Simulation summary

formula	space group	system	functional	(0001) out-of-plane strain [%]
Cd2AsCl	P3m1	under biaxial strain of -2.4% in the (0001) plane	PBE	2.457
rhombohedral perovskite NbKO3	-	under biaxial strain of -0.8% in the (0001) plane	PBE	0.382
Ga3AlAsSb3	R3m	-1.5% biaxial strain in the (0001) plane	PBEsol	0.758
hexagonal perovskite NiRbCl3	-	under biaxial strain of -3% in the (0001) plane	PBEsol	1.034
4H-ZnS	P63mc	under biaxial strain of -1.5% in the (0001) plane	r2SCAN	0.901
alpha-Ta2C	P-3m1	under biaxial strain of -1% in the (0001) plane	PBEsol	0.577
AlGaAsSb	R3m	under biaxial strain of +1.6% in the (0001) plane	PBE	-0.707
InVTe3	P3m1	-2% biaxial strain in the (0001) plane	PBE+D3(BJ)	1.291
CdMg	P3m1	under biaxial strain of +4.5% in the (0001) plane	PBE	-3.602
ScInO3	P63/mmc	under biaxial strain of +0.75% in the (0001) plane	PBEsol	-0.564
BiTeCl	P63mc	under biaxial strain of +3% in the (0001) plane	PBE+D3(BJ)	-3.794
AlGa6P3As4	R3m	under biaxial strain of -1% in the (0001) plane	PBEsol	0.479
Sn2CuAu	P-6m2	under biaxial strain of -1.6% in the (0001) plane	PBE	1.306
Ti3B2Si	P63/mmc	under biaxial strain of -0.8% in the (0001) plane	PBE	0.715
Sn5SiGe6	P31m	under biaxial strain of -1% in the (0001) plane	PBE	0.454
SiGe	P3m1	+3.6% biaxial strain in the (0001) plane	PBEsol	-1.473